Simulation summary

compound, space group, case, theory, remark, result
otherwise H-covered Si(110), -, "band of the Si-Cl stretch of Cl bonded to Si (mixed with the motion of the slab's own bonds; one mode per cell) at the reacting site after the step SiCl4(g) → SiCl3* + Cl* (at two bonded surface atoms (bare Si and bare Si)), 1.3 nm² cell", rev-vdW-DF2, the product may have lower forms, harmonic frequency 491 cm⁻¹
wurtzite gallium nitride, "P6_3mc, No. 186", "pair made of manganese incorporated on the gallium sublattice and a gallium monovacancy, charge 0, spin 5/2, about Cs symmetry, nucleus: Ga with 4 N at 1.93 to 1.95 Å, 3.16 Å from the atom with the most spin, mean of 2 alike", PBEsol on HSE06 geometries, may be spin-contaminated; not a gapped ground state in this method, C_Q(⁶⁹Ga) 13.2 MHz; atomic spin population (Voronoi partitioning) 0.019 electrons
hafnon (hafnium silicate), -, "pair made of nitrogen incorporated on the oxygen sublattice and nitrogen incorporated on the oxygen sublattice, charge -1, spin 1/2, about C1 symmetry, nucleus: Hf with 7 O at 2.11 to 2.29 Å and 1 N at 2.14 Å, 2.14 Å from the atom with the most spin", HSE, this charge is never the stable one, atomic spin population (Voronoi partitioning) 0.002 electrons; s-projected spin magnetization within the atom's PAW sphere -0.001 electrons; d-orbital spin population in the atom's PAW sphere -0.001 electrons
adsorbate-free Ir(111), -, "surface Ir atom (bonded to 9 Ir, and to Si of the adsorbate; 0.1 Å above the adsorbate-free surface's top heavy atom; one of 2 alike) beside intact adsorbed SiCl2, coverage 0.98 per nm²", RPBE ΔSCF on r²SCAN+rVV10 geometries, "its lab check passed, but had no case like this; at best metastable, as a reacted form is lower", "binding energy of the Ir 4f7/2 photoemission line (zero at the Fermi level, calibrated using one measured line) 60.44 eV; ΔE_B(Ir 4f7/2) relative to the substrate line -0.37 eV"
zirconium disilicide, "Cmcm, No. 63", "sodium diffusion by exchange with a vacancy, on Si's site, paired with a vacancy of Si, axes c < a < b", optB86b-vdW on r²SCAN geometries, not checked against measurements, binding energy of the solute–vacancy pair (positive values mean binding) -0.07 eV
GeS2 in the amorphous state, -, "one N2 molecule, at one cell's lowest site, centred 3.32 Å from the nearest atom of the undisturbed glass, closest contact N to S 3.13 Å, at rest", r²SCAN+rVV10, a learned potential made the glass, overall charge on the molecule by Bader partitioning -0.04 e; intramolecular bond length 1.112 angstrom; maximum displacement magnitude among the glass matrix atoms 0.09 angstrom; host strain energy 0.01 eV
amorphous In-Ga-Zn oxide (In:Ga:Zn = 4:1:1), -, "O atom (bonded to 3 In and 1 Zn; 2.56 Å from the defect) at an O vacancy with one H 4.1 Å away (charge -1; as H on metal; the missing O was bonded to 3 In and 1 Ga; the metals nearest to the vacant site are In at 1.6 Å, In at 1.7 Å, In at 2.5 Å, In at 3.3 Å and In at 3.4 Å)", r²SCAN, "such values missed their lab check; a learned potential made the glass; it may ionize in a larger cell; metals trap two of the electrons, and in HSE06 such forms are almost never as stable as charge +1", ¹⁷O quadrupole coupling constant (C_Q) -4.21 MHz; asymmetry parameter η of the electric field gradient tensor 0.48
SiCl2OCH3 adsorbate on the Si termination of HfSi(210) (axis convention b < c < a), -, -, r²SCAN+rVV10//rev-vdW-DF2, the same calculation in rev-vdW-DF2 missed its lab check, "formation energy relative to CH4(g), H2O(g), SiH4(g), HCl(g) and H2(g) -3.32 eV"
bare Re(0001) substrate, -, "ordered monolayer of the phosphonic acid C10H6F17O3P (R-PO(OH)2 → RPO3H* + ½ H2, R = 1H,1H,2H,2H-perfluorodecyl), 3.05 molecules per nm², 1 per cell", rev-vdW-DF2, not checked against measurements, grafting energy per molecule from the vapour onto the ungrafted surface (favourable when negative) -2.77 eV; reaction energy per unit area relative to the uncoated surface and gas-phase molecules (negative = favorable) -8.4 eV/nm²; Φ_bare 5.26 eV
a-Ga-Zn-O (cation ratio Ga:Zn = 1:1), -, "O atom (bonded to 1 Ga and 3 Zn at 1.92 to 2.18 Å), defect-free, quenched sample 4", LAK on r²SCAN geometries, such values missed their lab check; a learned potential made the glass, ¹⁷O quadrupole coupling constant (C_Q) -2.37 MHz
Ru substitution for Cu at the (112)[1-10] symmetric tilt GB in CuAl2 (θ phase), -, one solute atom per 0.83 nm², r²SCAN, not checked against measurements; the fracture surfaces are metastable, "Rice-Wang change in work of separation per solute atom, solute left in its as-cleaved position (negative if embrittling) 1.16 eV; change in work of separation per unit area (solute left in its as-cleaved position) 0.22 J/m²; surface segregation energy from a substitutional site in bulk CuAl2, solute left at its as-cleaved site (negative if bound) 0.26 eV"
an N dangling bond (backed by two Si and one Al) near the interface of Si3N4 on the polar faces of Al0.25Ga0.75N, -, "1.2 Å into the amorphous Si3N4 from interface 1, the metal face, (0001), of Al0.25Ga0.75N against Si3N4, total charge 0, reaction: N-H → bare N + H on a nearby anion", r²SCAN + harmonic transition-state theory, one path at one site in one model; only H's modes are counted; no tunnelling; not checked against measurements, "forward-rate isotope ratio, H over D, at T = 125 °C 3.8; forward-rate isotope ratio, H over D, at T = 400 °C 2.3; deuterium kinetic isotope effect (k_H/k_D) for the backward reaction at 125 °C 4.0; deuterium kinetic isotope effect (k_H/k_D) for the backward reaction at 400 °C 2.4"
HF adsorbed on Si-terminated Mo3Si(110) precovered with 14.8 F per nm², -, 1.35 nm² cell, optB88-vdW//rev-vdW-DF2, the same calculation in rev-vdW-DF2 missed its lab check on clean surfaces; the surface itself rearranges; the layer rearranges into a lower form than its reference; may include a further rebuilding of the surface, adsorption energy E_ads (negative = bound) -0.27 eV; change in adsorption energy relative to the clean surface (positive = weaker binding) -0.01 eV
O-substituted wurtzite Al0.75Sc0.25N (anion-site fraction 6.25%) with compensating cation vacancies (cation-site fraction 2.08%), -, "(0001) film at -2% biaxial strain, one quasi-random Al35Sc12N45O3 cell, lowest unconstrained path found for polarization reversal in 48 formula units", LDA, not checked against measurements, ferroelectric switching energy barrier 76.6 meV per formula unit
4H-silicon carbide, -, "pair made of vanadium incorporated on the silicon sublattice and interstitial carbon, 4H polytype, charge 0, Cs symmetry, local vibrational mode: the 3rd highest of 3, mostly of atoms other than the defect's C, in a phonon gap", HSE06 at r²SCAN's lattice, "its lab check passed, but had no case like this", harmonic vibrational frequency 673 cm⁻¹
zircon (ZrSiO4), -, "oxygen divacancy, charge +1, spin 1/2, about C2v symmetry, nucleus: O with 1 Si at 1.65 Å and 2 Zr at 2.12 to 2.25 Å, 3.85 Å from the atom with the most spin, mean of 2 alike", r²SCAN on HSE06 geometries, "the sign means little, as η is near 1", ¹⁷O quadrupole coupling constant 3.05 MHz